First-principles data

LiCu$_{2}$Ge [#225], J ⟂ [10$\bar{1}$] within the (111) surface plane, single crystal, Fuchs-Sondheimer-type diffuse surfaces with p = 0; r2SCAN + a Boltzmann size-effect model (remark: not checked against measurements; its bulk resistivity comes from a calculation that missed its lab check); thin-film resistivity at 295 K and 5 nm thickness 16.5 μΩ·cm; thin-film resistivity at 295 K and 10 nm thickness 11.8 μΩ·cm; thin-film resistivity at 295 K and 20 nm thickness 9.33 μΩ·cm
Au$_{3}$Cd [#221], (001) surface orientation, [100] transport direction, no grain boundaries, purely diffuse surface scattering; r2SCAN + a Boltzmann size-effect model (remark: not checked against measurements; its bulk resistivity comes from a calculation that missed its lab check); thin-film resistivity at 295 K and 5 nm thickness 13.7 μΩ·cm; thin-film resistivity at 295 K and 10 nm thickness 10.2 μΩ·cm; thin-film resistivity at 295 K and 20 nm thickness 8.18 μΩ·cm
W5Si3 [I4/mcm], averaged over orientations, single crystal with fully diffuse surfaces; RPBE + a Boltzmann size-effect model (remark: not checked against measurements; its bulk resistivity comes from a calculation that missed its lab check); thin-film resistivity at 295 K and 5 nm thickness 72.0 μΩ·cm; thin-film resistivity at 295 K and 10 nm thickness 63.8 μΩ·cm; thin-film resistivity at 295 K and 20 nm thickness 59.9 μΩ·cm; thin-film resistivity at 295 K and 50 nm thickness 57.7 μΩ·cm
PdAl$_{2}$ [#225], Fuchs–Sondheimer p = 0, no grain-boundary scattering, averaged over orientations; r2SCAN + a Boltzmann size-effect model (remark: not checked against measurements; its bulk resistivity comes from a calculation that missed its lab check); thin-film resistivity at 295 K and 5 nm thickness 13.6 μΩ·cm; thin-film resistivity at 295 K and 10 nm thickness 10.0 μΩ·cm; thin-film resistivity at 295 K and 20 nm thickness 8.12 μΩ·cm; thin-film resistivity at 295 K and 50 nm thickness 6.95 μΩ·cm
Ni3Sn [P63/mmc], (10-11) top surface, current along [-12-10], single crystal with fully diffuse surfaces; r2SCAN + a Boltzmann size-effect model (remark: not checked against measurements; its bulk resistivity comes from a calculation that missed its lab check); thin-film resistivity at 295 K and 5 nm thickness 40.4 μΩ·cm; thin-film resistivity at 295 K and 10 nm thickness 29.2 μΩ·cm; thin-film resistivity at 295 K and 20 nm thickness 23.0 μΩ·cm
Al$_{3}$Ni [#62], J ⟂ [001] within the (010) surface plane, single crystal, Fuchs-Sondheimer-type diffuse surfaces with p = 0; r2SCAN + a Boltzmann size-effect model (remark: not checked against measurements; its bulk resistivity comes from a calculation that missed its lab check); thin-film resistivity at 295 K and 5 nm thickness 33.6 μΩ·cm; thin-film resistivity at 295 K and 10 nm thickness 24.2 μΩ·cm; thin-film resistivity at 295 K and 20 nm thickness 19.1 μΩ·cm
L12 Cu$_{3}$Au, Fuchs–Sondheimer p = 0, no grain-boundary scattering, averaged over orientations; RPBE + a Boltzmann size-effect model (remark: not checked against measurements; its bulk resistivity comes from a calculation that missed its lab check); thin-film resistivity at 295 K and 5 nm thickness 11.5 μΩ·cm; thin-film resistivity at 295 K and 10 nm thickness 7.70 μΩ·cm; thin-film resistivity at 295 K and 20 nm thickness 5.59 μΩ·cm; thin-film resistivity at 295 K and 50 nm thickness 4.20 μΩ·cm
AuCu3-type ScGa$_{3}$, J ⟂ [001] within the (110) surface plane, single crystal, Fuchs-Sondheimer-type diffuse surfaces with p = 0; r2SCAN + a Boltzmann size-effect model (remark: not checked against measurements; its bulk resistivity comes from a calculation that missed its lab check); thin-film resistivity at 295 K and 5 nm thickness 20.6 μΩ·cm; thin-film resistivity at 295 K and 10 nm thickness 16.6 μΩ·cm; thin-film resistivity at 295 K and 20 nm thickness 14.5 μΩ·cm
β-lithium aluminide, Fuchs–Sondheimer p = 0, no grain-boundary scattering, averaged over orientations; PBEsol + a Boltzmann size-effect model (remark: not checked against measurements; its bulk resistivity comes from a calculation that missed its lab check); thin-film resistivity at 295 K and 5 nm thickness 65.3 μΩ·cm; thin-film resistivity at 295 K and 10 nm thickness 50.2 μΩ·cm; thin-film resistivity at 295 K and 20 nm thickness 41.9 μΩ·cm; thin-film resistivity at 295 K and 50 nm thickness 36.8 μΩ·cm
Hf2Si [I4/mcm], averaged over orientations, single crystal with fully diffuse surfaces; RPBE + a Boltzmann size-effect model (remark: not checked against measurements; its bulk resistivity comes from a calculation that missed its lab check); thin-film resistivity at 295 K and 5 nm thickness 58.1 μΩ·cm; thin-film resistivity at 295 K and 10 nm thickness 45.0 μΩ·cm; thin-film resistivity at 295 K and 20 nm thickness 37.9 μΩ·cm; thin-film resistivity at 295 K and 50 nm thickness 33.8 μΩ·cm
L21 Ni$_{2}$HfAl, (001) surface orientation, [110] transport direction, no grain boundaries, purely diffuse surface scattering; r2SCAN + a Boltzmann size-effect model (remark: not checked against measurements; its bulk resistivity comes from a calculation that missed its lab check); thin-film resistivity at 295 K and 5 nm thickness 43.2 μΩ·cm; thin-film resistivity at 295 K and 10 nm thickness 40.9 μΩ·cm; thin-film resistivity at 295 K and 20 nm thickness 39.7 μΩ·cm
vanadium aluminum carbide MAX phase [#194], J ⟂ [$\bar{1}$2$\bar{1}$0] within the (10$\bar{1}$1) surface plane, single crystal, Fuchs-Sondheimer-type diffuse surfaces with p = 0; r2SCAN + a Boltzmann size-effect model (remark: not checked against measurements; its bulk resistivity comes from a calculation that missed its lab check); thin-film resistivity at 295 K and 5 nm thickness 94.6 μΩ·cm; thin-film resistivity at 295 K and 10 nm thickness 76.9 μΩ·cm; thin-film resistivity at 295 K and 20 nm thickness 67.5 μΩ·cm